gas-phase dissociative ionization e⁻ + GaH2(SMe) → GaH(SMe)⁺ + H + 2 e⁻ / r2SCAN-D4//ωB97X-D3(BJ) (remark: not checked against measurements) / 0 K thermochemical threshold energy: 10.23 eV
gas-phase dissociative electron attachment e⁻ + GaCl(OiPr) → GaCl⁻ + OiPr / r2SCAN-D4//ωB97X-D3(BJ) (remark: not checked against measurements) / 0 K thermochemical threshold energy: 1.30 eV
WO(OH)₂⁺ + O + 2e⁻ channel in electron ionization of gaseous WO₂(OH)₂ / CCSD(T)//ωB97X-D3(BJ) (remark: not checked against measurements) / 0 K thermochemical threshold energy: 14.90 eV
the gas-phase ion-pair formation e⁻ + TeHMe → TeH⁻ + CH3⁺ + e⁻ / ωB97M-V//ωB97X-D3(BJ) (remark: not checked against measurements) / 0 K thermochemical threshold energy: 9.95 eV
gas-phase dissociative electron attachment e⁻ + SiBr(OMe)3 → Si(OMe)3⁻ + Br / r2SCAN-D4//ωB97X-D3(BJ) (remark: not checked against measurements) / 0 K thermochemical threshold energy: 3.10 eV
the gas-phase ion-pair formation e⁻ + CCl2Br → CClBr⁺ + Cl⁻ + e⁻ / r2SCAN-D4//ωB97X-D3(BJ) (remark: not checked against measurements) / 0 K thermochemical threshold energy: 8.25 eV
gas-phase dissociative ionization e⁻ + 1-C4H8 → CH3CH2CHCH⁺ (rearranged) + H + 2 e⁻, parent molecule: 1-butene / ωB97M-V//ωB97X-D3(BJ) / 0 K thermochemical threshold energy: 11.76 eV
Ir(CO)₃⁺ + I + 2e⁻ channel in electron ionization of gaseous IrI(CO)₃ / ωB97M-V//ωB97X-D3(BJ) (remark: not checked against measurements) / 0 K thermochemical threshold energy: 10.50 eV
the gas-phase ion-pair formation e⁻ + SiCl3(NiPr2) → SiCl2(NiPr2)⁺ + Cl⁻ + e⁻ / ωB97M-V//ωB97X-D3(BJ) (remark: not checked against measurements) / 0 K thermochemical threshold energy: 7.55 eV
process e⁻ + CF₃CH=CHF → CHFCHCF₂⁻ + F (DEA, gas phase), parent molecule: (E)-1,3,3,3-tetrafluoropropene / B2GP-PLYP-D3(BJ)//ωB97X-D3(BJ) (remark: not checked against measurements) / 0 K thermochemical threshold energy: 4.08 eV
formation of the ZnCl⁺/Br⁻ ion pair in electron collisions with free ZnClBr molecules / PBE0-D3(BJ)//ωB97X-D3(BJ) (remark: not checked against measurements) / 0 K thermochemical threshold energy: 9.53 eV
gas-phase dissociative electron attachment e⁻ + PCl2(OEt) → PCl2 + OEt⁻ / ωB97M-V//ωB97X-D3(BJ) (remark: not checked against measurements) / 0 K thermochemical threshold energy: 2.20 eV
the gas-phase dissociative electron attachment e⁻ + Mo(CO)5(CNMe) → Mo(CO)4(CNMe)⁻ + CO, CNMe: methyl isocyanide / ωB97M-V//ωB97X-D3(BJ) (remark: not checked against measurements) / 0 K thermochemical threshold energy: 0.30 eV
the gas-phase dissociative electron attachment e⁻ + Ni(CO)2(NCMe) → Ni(CO)2⁻ + MeCN, NCMe: acetonitrile / r2SCAN-D4//ωB97X-D3(BJ) (remark: not checked against measurements; the double hybrid and the other functionals disagree) / 0 K thermochemical threshold energy: 0.46 eV
In⁻ production from gas-phase InBr by electron attachment with Br atom loss / B2GP-PLYP-D3(BJ)//ωB97X-D3(BJ) (remark: not checked against measurements; an atom's spin-orbit lowering may be too small) / 0 K thermochemical threshold energy: 3.68 eV
reaction RuCl(CO)(g) + e⁻ → RuCl⁻(g) + CO⁺(g) + e⁻ / B2GP-PLYP-D3(BJ)//ωB97X-D3(BJ) (remark: not checked against measurements; a ground state's spin is unsure) / 0 K thermochemical threshold energy: 14.58 eV
IrF₄⁺ + F + 2e⁻ channel in electron ionization of gaseous IrF₅ / ωB97M-V//ωB97X-D3(BJ) (remark: not checked against measurements; a ground state's spin is unsure) / 0 K thermochemical threshold energy: 14.14 eV
gas-phase dissociative ionization e⁻ + SiCl(OMe)2 → Si(OMe)2⁺ + Cl + 2 e⁻ / B2GP-PLYP-D3(BJ)//ωB97X-D3(BJ) (remark: not checked against measurements) / 0 K thermochemical threshold energy: 11.15 eV
gas-phase ion-pair formation e⁻ + HfCp2(NH2) → HfCp2⁺ + NH2⁻ + e⁻ / B2GP-PLYP-D3(BJ)//ωB97X-D3(BJ) (remark: not checked against measurements) / 0 K thermochemical threshold energy: 9.26 eV
Li⁺ + Cl⁻ ion-pair channel in gas-phase electron–LiCl collisions / r2SCAN-D4//ωB97X-D3(BJ) (remark: not checked against measurements) / 0 K thermochemical threshold energy: 6.54 eV
the gas-phase dissociative electron attachment e⁻ + AuCl(NH3) → Au(NH3)⁻ (as loosely held pieces) + Cl / B2GP-PLYP-D3(BJ)//ωB97X-D3(BJ) (remark: not checked against measurements) / 0 K thermochemical threshold energy: 2.42 eV
gas-phase dissociative electron attachment e⁻ + Rh(Me-amd)2 → Rh(Me-amd) + Me-amd⁻, Me-amd: N,N'-dimethylacetamidinato / B2GP-PLYP-D3(BJ)//ωB97X-D3(BJ) (remark: not checked against measurements; a ground state's spin is unsure; spin-contaminated) / 0 K thermochemical threshold energy: 2.44 eV
dissociative electron capture by gaseous AlHFCl to give AlHCl⁻ and atomic fluorine / r2SCAN-D4//ωB97X-D3(BJ) (remark: not checked against measurements) / 0 K thermochemical threshold energy: 5.19 eV
the gas-phase ion-pair formation e⁻ + H2O → OH⁻ + H⁺ + e⁻ / PBE0-D3(BJ)//ωB97X-D3(BJ) (remark: not checked against measurements) / 0 K thermochemical threshold energy: 16.93 eV
the gas-phase dissociative ionization e⁻ + ZnH(NMe2) → ZnH⁺ + NMe2 + 2 e⁻ / B2GP-PLYP-D3(BJ)//ωB97X-D3(BJ) (remark: not checked against measurements) / 0 K thermochemical threshold energy: 10.88 eV
the gas-phase dissociative electron attachment e⁻ + Hf(NMe2)3(OMe) → Hf(NMe2)3⁻ + OCH3 / ωB97M-V//ωB97X-D3(BJ) (remark: not checked against measurements) / 0 K thermochemical threshold energy: 5.18 eV
gas-phase dissociative ionization e⁻ + SiF4(py) → SiF3(py)⁺ + F + 2 e⁻, py: pyridine / PBE0-D3(BJ)//ωB97X-D3(BJ) (remark: not checked against measurements) / 0 K thermochemical threshold energy: 11.31 eV
loss of a neutral B atom on electron ionization of gaseous B(SiH₃) to leave SiH₃⁺ and 2 free electrons / PBE0-D3(BJ)//ωB97X-D3(BJ) (remark: not checked against measurements; a structure keeps a stray imaginary mode) / 0 K thermochemical threshold energy: 10.69 eV
the gas-phase dissociative ionization e⁻ + HfMe(NMe2)2 → HfMe(NMe2)⁺ + NMe2 + 2 e⁻ / PBE0-D3(BJ)//ωB97X-D3(BJ) (remark: not checked against measurements) / 0 K thermochemical threshold energy: 9.83 eV
gas-phase dissociative electron attachment e⁻ + GaMe2(GeH3) → GaMe(GeH3) + CH3⁻ / PBE0-D3(BJ)//ωB97X-D3(BJ) (remark: not checked against measurements) / 0 K thermochemical threshold energy: 3.11 eV
gas-phase dissociative ionization e⁻ + GaBr3(py) → GaBr2(py) + Br⁺ + 2 e⁻, py: pyridine / r2SCAN-D4//ωB97X-D3(BJ) (remark: not checked against measurements) / 0 K thermochemical threshold energy: 15.60 eV
gas-phase dissociative electron attachment e⁻ + TeCl(NHMe) → TeCl + NHMe⁻ / B2GP-PLYP-D3(BJ)//ωB97X-D3(BJ) (remark: not checked against measurements) / 0 K thermochemical threshold energy: 1.82 eV